DFT results

LaAm3N4 in Cmmm / r2SCAN / field gradient Vzz (La) 4.33 ×10²¹ V/m² / field gradient's asymmetry (La) 0.85 / quadrupole coupling size (La) 21.6 MHz / highest NQR line (La) 4.26 MHz
thallium chromium tin bromide TlCrSnBr6 in P312 / r2SCAN+U+rVV10 / field gradient Vzz (Sn) 2.82 ×10²¹ V/m² / field gradient's asymmetry (Sn) 0.03 / field gradient Vzz (Br) -21.9 ×10²¹ V/m² / field gradient's asymmetry (Br) 0.95 / quadrupole coupling size (Br) 164 MHz / highest NQR line (Br) 93.4 MHz
magnesium iridium palladium germanide Mg4IrPdGe2 in P-6m2 / r2SCAN / field gradient Vzz (Pd) 4.79 ×10²¹ V/m² / field gradient's asymmetry (Pd) 0.00 / quadrupole coupling size (Pd) 76.4 MHz / highest NQR line (Pd) 22.9 MHz
Mn3Pt12In in P4/mmm / r2SCAN / field gradient Vzz (In) 1.55 ×10²¹ V/m² / field gradient's asymmetry (In) 0.00 / quadrupole coupling size (In) 28.8 MHz / highest NQR line (In) 4.81 MHz
Gd3Cu4Sn4 in Immm / r2SCAN / field gradient Vzz (Cu) -1.81 ×10²¹ V/m² / field gradient's asymmetry (Cu) 0.66 / quadrupole coupling size (Cu) 9.62 MHz / highest NQR line (Cu) 5.15 MHz
Sc2CoNi3 intermetallic in P63/mmc / r2SCAN / field gradient Vzz (Sc) -0.30 ×10²¹ V/m² / field gradient's asymmetry (Sc) 0.13 / quadrupole coupling size (Sc) 1.58 MHz / highest NQR line (Sc) 0.337 MHz / field gradient Vzz (Co) 4.26 ×10²¹ V/m² / field gradient's asymmetry (Co) 0.78
CaLa2Pd4Ga2 intermetallic in C2/m / r2SCAN / field gradient Vzz (Ca) -2.92 ×10²¹ V/m² / field gradient's asymmetry (Ca) 0.52 / quadrupole coupling size (Ca) 2.88 MHz / highest NQR line (Ca) 0.601 MHz / field gradient Vzz (La) 6.33 ×10²¹ V/m² / field gradient's asymmetry (La) 0.08
lanthanum bismuth selenide LaBiSe3 in Pnma / r2SCAN+rVV10 / field gradient Vzz (La) -8.11 ×10²¹ V/m² / field gradient's asymmetry (La) 0.33 / quadrupole coupling size (La) 40.4 MHz / highest NQR line (La) 8.56 MHz / field gradient Vzz (Bi) 13.1 ×10²¹ V/m² / field gradient's asymmetry (Bi) 0.09
lanthanum rhodium indium boride La2Rh5InB2 in P4/mbm / r2SCAN / field gradient Vzz (La) 29.0 ×10²¹ V/m² / field gradient's asymmetry (La) 0.20 / quadrupole coupling size (La) 144 MHz / highest NQR line (La) 30.8 MHz / field gradient Vzz (In) 10.7 ×10²¹ V/m² / field gradient's asymmetry (In) 0.00
Hg2CdO6Se in P-1 / r2SCAN / field gradient Vzz (Cd) -4.32 ×10²¹ V/m² / field gradient's asymmetry (Cd) 0.90 / field gradient Vzz (Se) -2.39 ×10²¹ V/m² / field gradient's asymmetry (Se) 0.39
yttrium niobium platinum germanide Y2NbPt4Ge3 in P-4m2 / r2SCAN / field gradient Vzz (Y) -3.33 ×10²¹ V/m² / field gradient's asymmetry (Y) 0.17 / field gradient Vzz (Nb) -4.19 ×10²¹ V/m² / field gradient's asymmetry (Nb) 0.00 / quadrupole coupling size (Nb) 32.4 MHz / highest NQR line (Nb) 5.40 MHz
Y7SbSe5 in Cmcm / r2SCAN+rVV10 / field gradient Vzz (Sb) -11.9 ×10²¹ V/m² / field gradient's asymmetry (Sb) 0.96 / quadrupole coupling size (Sb) 156 MHz / highest NQR line (Sb) 41.5 MHz
Ru2OF5 in P3121 / r2SCAN / field gradient Vzz (Ru) -11.3 ×10²¹ V/m² / field gradient's asymmetry (Ru) 0.41 / quadrupole coupling size (Ru) 126 MHz / highest NQR line (Ru) 36.6 MHz / field gradient Vzz (O) -4.98 ×10²¹ V/m² / field gradient's asymmetry (O) 0.42
C10H9N3OS in P-1 / r2SCAN+rVV10 / field gradient Vzz (O) -12.7 ×10²¹ V/m² / field gradient's asymmetry (O) 0.81 / quadrupole coupling size (O) 7.87 MHz / highest NQR line (O) 2.15 MHz / field gradient Vzz (S) 20.7 ×10²¹ V/m² / field gradient's asymmetry (S) 0.74
titanium niobium silicide Ti2NbSi in Cmcm / r2SCAN / field gradient Vzz (Ti) -1.61 ×10²¹ V/m² / field gradient's asymmetry (Ti) 0.05 / quadrupole coupling size (Ti) 9.59 MHz / highest NQR line (Ti) 2.05 MHz / field gradient Vzz (Nb) -6.74 ×10²¹ V/m² / field gradient's asymmetry (Nb) 0.90
ordered Sr0.75Ca0.25Mg2 in R3m / r2SCAN / field gradient Vzz (Ca) 0.09 ×10²¹ V/m² / field gradient's asymmetry (Ca) 0.00 / quadrupole coupling size (Ca) 0.093 MHz / highest NQR line (Ca) 0.020 MHz